Simulation summary

Formula	System	Method	Remark	net Mo loading per cycle at T = 100 °C [atoms/nm²]	net Mo loading per cycle at T = 200 °C [atoms/nm²]	net Mo loading per cycle at T = 300 °C [atoms/nm²]	net Mo loading per cycle at T = 400 °C [atoms/nm²]
thermal ALD of Mo on Mo(321) from Mo(N(CH3)2)4, then O2, then H2	doses: 10 Pa for 2 s then 100 Pa for 10 s then 100 Pa for 10 s, with 5 s purges	a mean-field microkinetic model on RPBE//rev-vdW-DF2 (worse than guessing on published processes)	this model missed its lab check; every site acts as a step edge in the model; the model has no sink for the precursor's carbon, so any that stays limits growth; saturation is unsure, as dense layers rebuild the surface; no growth of Mo, with solid Mo4O11 favoured; that may be false, as this functional puts deposition too far uphill	0.00	0.00	0.00	-0.014